Compound, Symmetry, Method, p-type doping limit relative to the valence band maximum [eV], n-type doping limit below the CBM [eV]
tetragonal AgI, P4/nmm, "the study of doping limits (r²SCAN+rVV10, against HSE06's band edges)", -0.12, 1.06